DFT results

[r2SCAN with HSE06 band edges] Ag2GaAlO4 in P-3m1, Ag on Ga's site, in equilibrium with the phases into which the crystal would decompose: E_form (E_F at midgap) = 2.24 eV
[r2SCAN+rVV10 with HSE06 band edges] monoclinic C₁₄H₁₄BrNO₅ in P2₁, C vacancy defect, 2a site at x = 0.17, y = 0.65, z = 0.69, in equilibrium with the competing phases the host would decompose into: E_form (E_F at midgap) = 0.79 eV
[r2SCAN with HSE06 band edges] tetragonal MgAgSb in I-4c2, Sb self-interstitial, at the allowed chemical potentials that minimize its formation energy (remark: further charges may be stable): E_form (E_F at midgap) = 2.83 eV
[r2SCAN with HSE06 band edges] GaN, Ca-for-Ga substitution, at the allowed chemical potentials that minimize its formation energy (remark: further charges may be stable): E_form (E_F at midgap) = 2.35 eV
[r2SCAN with HSE06 band edges] monoclinic Y(SeO₃)F in P2₁/m, O vacancy defect, 2e (0.08, 0.25, 0.48), under optimal growth conditions for forming this defect (remark: further charges may be stable): E_form (E_F at midgap) = 1.61 eV
[r2SCAN with HSE06 band edges] tetragonal Sm₂Ti₂O₅S₂ in I4/mmm, Tm-for-Sm substitution, at the allowed chemical potentials that minimize its formation energy: E_form (E_F at midgap) = 0.05 eV
[r2SCAN with HSE06 band edges] monoclinic Sr₂Sb₂O₂Se₃ in C2/m, N-for-Se substitution, most favourable growth environment for this defect, position 4i, (x, y, z) = (0.37, 0, 0.3) (remark: By its imaginary polar vibration the perfect crystal would distort at 0 K, and these numbers are for the undistorted form): E_form (E_F at midgap) = 2.28 eV
[r2SCAN with HSE06 band edges] orthorhombic Li₆NBr₃ in Ibca, Br self-interstitial, at the allowed chemical potentials that minimize its formation energy: E_form (E_F at midgap) = 2.69 eV